Compound & Space group & System & Functional & Remark & Result \\
\hline
(311)-oriented lacunar spinel AlMo$_4$S$_8$ surface & F$\bar{4}$3m & terminated by Mo (out of AlMo), with 2 S and Mo beneath, from the bulk band edges & DFT-r2SCAN & - & electron affinity 3.83 eV \\
(010)-oriented LiReO$_4$ surface & P$\bar{1}$ & terminated by half a layer of O, with LiO (out of Li$_2$ReO$_2$), Re, O and O beneath, from the bulk band edges & DFT-HSE06 & - & electron affinity 3.53 eV \\
zinc-blende MgSe & F-43m & Al on Mg's site & r2SCAN+rVV10 with HSE06 band edges & further charges may be stable & unpaired electrons (charge +1) 0.00; unpaired electrons (charge 0) 1 \\
LuFe2Si2 & I4/mmm & (001) surface, ending in half a plane of Lu over Si & DFT-r2SCAN & - & work function 2.89 eV \\
HfSiO$_4$ & I4$_1$/amd & complex of a Hf vacancy and O-site F (V$_{\mathrm{Hf}}$–F$_{\mathrm{O}}$) & PBE0 & F_O–v_Hf(-5) has rearranged away from the named sites; the host may rearrange around F_O–v_Hf(-5); F_O–v_Hf(-5) may not be converged & transition level above valence band (-3/-5) 7.35 eV \\
C$_{16}$H$_{14}$N$_4$O$_6$ & P2$_1$/c & O-site F (F$_{\mathrm{O}}$), site 4e at 0.17 0.14 0.02 & DFT-HSE06 & - & transition level above valence band (+1/-1) 1.58 eV; transition level below conduction band (+1/-1) 1.04 eV \\
(101)-oriented CaCo$_2$Ge$_2$ surface & I4/mmm & Ge-terminated, with Co beneath & DFT-r2SCAN & - & work function 4.59 eV \\
Fe2B7 & Pbam & neutral Fe vacancy, site 4g at 0.11 0.97 0, Fe-rich & DFT-r2SCAN & - & unrelaxed formation energy 1.71 eV; change of net moment 1.3 μB \\